- amorphous Ge33Te41S26: r2SCAN with HSE06's shift (remark: a learned potential made the glass) n (λ = 1550 nm) 3.284
- non-crystalline Se-Ge-In (32 at.% Ge and 16 at.% In, balance Se): r2SCAN (remark: a learned potential made the glass) static k value 21.6
- non-crystalline Se-Sb-As (20 at.% Sb and 7 at.% As, balance Se): r2SCAN+rVV10 (remark: a learned potential made the glass) gravimetric density 4.869 g cm⁻³, Young modulus 17.8 GPa, average bond length 2.538 angstrom, ΔE_form -0.0558 eV/atom
- amorphous W58Ir37Fe5: r2SCAN (remark: a learned potential made the glass) gravimetric density 19.26 g cm⁻³, mean coordination number 12.2, average bond length 2.799 angstrom, ΔE_form 0.124 eV/atom